First-principles data

Crystal  Case  Theory  Remark  Result
fluorinated bixbyite In₂O₃(111) at 10.1 F/nm²  etch step *InF3 + *O + HF(g) + H2O(g) → *InF3-F + *O-H + H2O(g) (HF splitting its H-F bond over InF3 and O, with H2O as the proton's relay), at a site with one In that starts bonded to O at 2.09, O at 2.17, O at 2.29, F at 2.11, F at 2.16 and F at 2.24 Å, 1.78 nm² cell  r2SCAN+rVV10  not checked against measurements; a higher saddle may lie on the way; a lower path may exist; a surface atom is also pulled from its site; the surface has many forms, and lower ones may exist  activation barrier (from the adsorbed state) 1.30 eV; transition-state energy (relative to the separated reactants) -0.67 eV; reverse barrier (from the adsorbed products) 0.74 eV; overall barrier (largest rise from any state to a later one, desorption included) 1.65 eV
hydroxylated α-quartz SiO₂(0001) with 9.7 geminal silanols per nm²  etch step (*O)2SiF(OH) + HF(g) + HF(g) → (*O)SiF2(OH) + *OH + HF(g) (HF breaking the Si-O back bond, with a second HF as the proton's relay), 1.44 nm² cell  RPBE//r2SCAN+rVV10  r2SCAN+rVV10 missed its lab check on barriers; a higher saddle may lie on the way; the saddle may be that of another motion  activation barrier (from the adsorbed state) 2.14 eV; transition-state energy (relative to the separated reactants) 1.48 eV; reverse barrier (from the adsorbed products) 1.40 eV
amorphous phase of GeO₂  reaction Ge-O + NH3 → Ge-NH2 + H-O of one molecule with one Ge-O bond, at the bond with the lowest transition state found  rev-vdW-DF2 on r2SCAN+rVV10 geometries  barely checked against measurements; a learned potential made the glass; probably about 0.2 eV too low, to judge by coupled cluster on molecules; not counting bonds whose product is barely a minimum  activation barrier (from the molecule's lowest state beside the bond) 0.51 eV
β-Si3N4(0001) with 6.0 NH2 and 6.0 NH per nm²  reaction N-H* + AlMeCl2 → N-AlCl2* + CH4 (first ligand exchange), 1.50 nm² cell  RPBE//r2SCAN+rVV10  r2SCAN+rVV10 missed its lab check on barriers  activation barrier (from the adsorbed state) 1.52 eV; transition-state energy (relative to the separated reactants) 0.49 eV; reverse barrier (from the adsorbed products) 1.15 eV
InF₃(01-12) facet  ligand transfer F* + Zn(CH3)2 → CH3* + ZnF(CH3), which hands CH3 to a top In atom (originally bonded to 6 F), 1.17 nm² cell  r2SCAN+rVV10  this method missed its lab check on barriers; a barrierless path may exist; a lower path may exist; the saddle may be that of another motion  activation barrier (from the adsorbed state) 0.01 eV; transition-state energy (relative to the separated reactants) -0.46 eV; reverse barrier (from the adsorbed products) 0.93 eV
AlN(0001) with H background coverage around the reaction site  reaction AlCl3(g) + NH2* → NH(AlCl2)* + HCl(g) (exchange with a surface group; the two bonds swap partners) at a surface Al atom, H on three top atoms in four, a neighbouring Al bears H, 1.00 nm² cell  HSE06-D3(BJ)//r2SCAN+rVV10  not checked against measurements; a higher saddle may lie on the way; a lower path may exist; no saddle was found; the surface rearranged as it relaxed  activation barrier (from the start of the path) 3.29 eV
CuCl(110) facet  ligand transfer Cl* + HCOOH → HCOO* + HCl, which hands HCOO to a top Cu atom (originally bonded to 3 Cl), 1.60 nm² cell  rev-vdW-DF2//r2SCAN+rVV10  r2SCAN+rVV10 missed its lab check on barriers; a lower path may exist; the whole slab distorted, so it may not be the real surface  activation barrier (from the adsorbed state) 1.21 eV; transition-state energy (relative to the separated reactants) 0.68 eV; reverse barrier (from the adsorbed products) 0.36 eV
Si(100)(2×1) with two H atoms per dimer (one on each Si)  etch step (*Si)2(*SiH)SiF + HF(g) + H2O(g) → (*Si)2SiF2 + *SiH2 + H2O(g) (HF breaking the Si-Si dimer bond, with H2O as the proton's relay; biaxially strained by +2%), 1.23 nm² cell  rev-vdW-DF2//r2SCAN+rVV10  r2SCAN+rVV10 missed its lab check on barriers; a higher saddle may lie on the way; the saddle covers only part of the step  activation barrier (from the adsorbed state) 1.10 eV
clean Y₂O₃(111), bixbyite (D5_3) structure  ligand transfer O* + BF3 → O-BF2* + F*, which hands F to a top Y atom (originally bonded to 5 O), 1.94 nm² cell  r2SCAN+rVV10  not checked against measurements; the ligand ends on another atom  activation barrier (from the adsorbed state) 0.47 eV; transition-state energy (relative to the separated reactants) -2.47 eV; reverse barrier 0.48 eV
Ge(100)-(2×1) with H-Ge-Ge-H surface dimers  reaction Ge-H* + Hf(NEtMe)4 → Ge-NEtMe* + HfH(NEtMe)3 (ligand's swap with surface hydrogen), 1.28 nm² cell  rev-vdW-DF2//r2SCAN+rVV10  not checked against measurements; crowded by its periodic images  activation barrier (from the adsorbed state) 0.91 eV; transition-state energy (relative to the separated reactants) 0.15 eV; reverse barrier (from the adsorbed products) 0.15 eV
hydroxylated hexagonal La₂O₃(0001) surface with 10.0 OH/nm²  reaction OH* + phenol → OPh* + H2O (surface group's replacement), 1.20 nm² cell  HSE06-D3(BJ)//r2SCAN+rVV10  not checked against measurements; a barrierless path may exist; a higher saddle may lie on the way; the product isn't quite the equation's; the saddle covers only a later part of the step  activation barrier (from an intermediate) 0.04 eV; transition-state energy (relative to the separated reactants) -1.35 eV; overall barrier (largest rise from any state to a later one, desorption included) 0.68 eV
m-ZrO₂(-111) carrying 2.3 terminal OH/nm², 2.3 bridging OH/nm² and 2.3 H₂O/nm²  reaction O-H* + ZrCp(NMe2)3 → O-Zr(C5H5)(NMe2)2* + HNMe2 (first ligand exchange), 1.33 nm² cell  HSE06-D3(BJ)//r2SCAN+rVV10  r2SCAN+rVV10 missed its lab check on barriers; a lower path may exist  activation barrier (from the adsorbed state) 0.20 eV; transition-state energy (relative to the separated reactants) -1.05 eV; reverse barrier (from the adsorbed products) 0.41 eV
bare InAs(110) surface  reaction Sb (adatom) + As (top layer) → Sb (top layer) + As (adatom) (an adatom's exchange into the top layer), 1.57 nm² cell  rev-vdW-DF2//r2SCAN+rVV10  not checked against measurements  activation barrier 0.69 eV; reverse barrier (from an intermediate) 0.48 eV
bare GaAs(110) surface  reaction AsH3(g) → AsH2* + H* (dissociative adsorption; AsH2 goes to the Al atom and H to the As atom) at two bonded surface atoms (bare Al and bare As), 1.35 nm² cell  r2SCAN+rVV10  this method missed its lab check on barriers; a higher saddle may lie on the way  activation barrier (from the adsorbed state) 1.09 eV; transition-state energy (relative to the separated reactants) 0.28 eV; reverse barrier 0.61 eV
(2×1) Si₀.₅Ge₀.₅(100) with one hydrogen atom chemisorbed on each atom of the surface dimers  etch step (*Ge)(*Si)(*SiH)GeF + HF(g) → (*Ge)(*SiH)GeF2 + *SiH (HF breaking the Ge-Si back bond), at the Ge that starts bonded to F at 1.77, Si at 2.40, Si at 2.46 and Ge at 2.44 Å, whose 2.40 Å bond breaks, 1.22 nm² cell  HSE06-D3(BJ)//r2SCAN+rVV10 with a ωB97M-V cluster correction  r2SCAN+rVV10 missed its lab check on barriers; one random arrangement of the alloy  activation barrier (from the adsorbed state) 2.10 eV; transition-state energy (relative to the separated reactants) 1.57 eV; reverse barrier 1.65 eV
adsorbate-free Co(0001)  reaction Ti(NMe2)3* → Ti(NMe2)2* + NMe2* (further dissociation; following Ti(NMe2)4 → Ti(NMe2)3* + NMe2*; the grafted Ti is bonded to three Co of the surface), 0.84 nm² cell  r2SCAN+rVV10  not checked against measurements  activation barrier 1.26 eV; reverse barrier 0.17 eV
amorphous GeSe2  reaction Ge-Se + HF → Ge-F + H-Se of one molecule with one Ge-Se bond, mean over 3 typical bonds  r2SCAN+rVV10  barely checked against measurements; a learned potential made the glass; probably about 0.2 eV too low, to judge by coupled cluster on molecules; a higher saddle may lie on the way  activation barrier (from the molecule's lowest state beside the bond) 1.32 eV
GaSb (110) surface, otherwise clean  reaction PH3(g) + Cl* → PH2* + HCl(g) (exchange with a surface group; the molecule's H atom bonds to the surface group's Cl atom, and the rest of the molecule stays on the surface) at a surface Ga atom, a neighbouring Sb bears H, 1.58 nm² cell  rev-vdW-DF2//r2SCAN+rVV10  not checked against measurements; the saddle may be that of another motion  activation barrier (from the adsorbed state) 1.06 eV; transition-state energy (relative to the separated reactants) 0.27 eV; reverse barrier (from the adsorbed products) 0.03 eV; overall barrier (largest rise from any state to a later one, desorption included) 1.50 eV
surface-fluorinated wurtzite ZnO(10-10), θ(F) = 11.9 nm⁻²  ligand transfer F* + SiI(CH3)3 → I* + SiF(CH3)3, which hands I to a top Zn atom (originally bonded to 4 F and 1 O), 1.34 nm² cell  r2SCAN+rVV10  this method missed its lab check on barriers; a higher saddle may lie on the way; the surface is metastable, as it has a lower form  activation barrier (from the adsorbed state) 0.43 eV; transition-state energy (relative to the separated reactants) -0.41 eV; reverse barrier (from the adsorbed products) 1.50 eV
hydroxylated monoclinic HfO₂(-111), with 2.3 terminal OH and 2.3 bridging OH per nm²  reaction OH* + tBuOH → OtBu* + H2O (surface group's replacement), 1.31 nm² cell  HSE06-D3(BJ)//r2SCAN+rVV10  not checked against measurements; a lower path may exist; the barrier may be largely the molecule's release from another site  activation barrier (from the adsorbed state) 0.46 eV; transition-state energy (relative to the separated reactants) -0.99 eV; reverse barrier (from the adsorbed products) 0.04 eV; overall barrier (largest rise from any state to a later one, desorption included) 1.26 eV
diamond(001)-2×1 with the rest of the surface covered by H  reaction SiH3* → SiH2* + H* (decomposition of an adsorbed fragment; the group's H moves to a surface C atom that is bonded to its site) at the two atoms of one dimer (C-SiH3 and bare C), 1.01 nm² cell  ωB97M-V//r2SCAN+rVV10 with a CCSD(T) cluster correction  r2SCAN+rVV10 missed its lab check on barriers  activation barrier 1.08 eV; reverse barrier 1.70 eV
amorphous phase of MgSiO₃  reaction Mg-O + NH3 → Mg-NH2 + H-O of one molecule with one Mg-O bond, at one 2.19 Å bond picked as typical, with the attacked Mg bonded to 6 O, and the leaving O to 1 Si and 3 Mg at angles of 90°, 90° and 99° to the bond  r2SCAN+rVV10  barely checked against measurements; a learned potential made the glass; other bonds change too; probably about 0.2 eV too low, to judge by coupled cluster on molecules; the search is unsure in glasses with a metal; includes the molecule's move from another atom, where it may react more easily; leaves out any barrier to the bond's final parting; a higher saddle may lie on the way  activation barrier (from the molecule's lowest state beside the bond) 2.90 eV
amorphous phase of WO₃  reaction W-O + HCl → W-Cl + H-O of one molecule with one W-O bond, at the bond with the lowest transition state found  r2SCAN+rVV10  barely checked against measurements; a learned potential made the glass; its cells are open ones, with large voids; probably about 0.2 eV too low, to judge by coupled cluster on molecules; the search is unsure in glasses with a metal; the molecule may have easier ways to react; the attacked bond doesn't fully break  activation barrier (from the molecule's lowest state beside the bond) 0.20 eV
RuO₂(110) surface, no adsorbates or surface termination groups  reaction WF6 → WF5* + F* (dissociative adsorption), 1.18 nm² cell  r2SCAN+rVV10  this method missed its lab check on barriers; r2SCAN+rVV10's magnetism here may be an artefact  activation barrier (from the adsorbed state) 0.06 eV; transition-state energy (relative to the separated reactants) -1.44 eV; reverse barrier 0.45 eV; overall barrier (largest rise from any state to a later one) 0.06 eV